First-principles data

When CrVO4-type GaPO4 is calculated with HSE06, the E_form is -2.18 eV per atom. In the lab, GaPO4 (trigonal, P3121) shows a formation enthalpy of -1413 kJ/mol.
We ran r²SCAN+rVV10 on La4Si2PO8Cl [P21/m] and found that its E_form is -3.31 eV per atom.
We ran r²SCAN on Nb7As2S14 [P21] and found that its E_form is -1.07 eV per atom.
When La2PtGe [P21/m] is calculated with r²SCAN, the E_form is -1.09 eV per atom.
When Y3Al4Si5 [R-3m] is calculated with r²SCAN, the E_form is -0.48 eV per atom.
We ran r²SCAN on Zr5Sn2N4 [P-3m1] and found that its E_form is -1.42 eV per atom.
We ran r²SCAN+rVV10 on LiIn2GaAs2Te2 [P-4m2] and found that its E_form is -0.54 eV per atom.
We ran r²SCAN on Mg4Cd4Zn7GeSe16 [I-4] and found that its E_form is -0.90 eV per atom.
When TiSnBO3N [P3] is calculated with r²SCAN, the E_form is -2.21 eV per atom.
When Ca7Cu8MgN8 [I-4m2] is calculated with r²SCAN, the E_form is -0.61 eV per atom.
When Tl4Ca8MnTa10NbO39 [P1] is calculated with r²SCAN+U, the E_form is -3.05 eV per atom.
When Li2Ni23O24 [R-3m] is calculated with r²SCAN+U, the E_form is -1.28 eV per atom.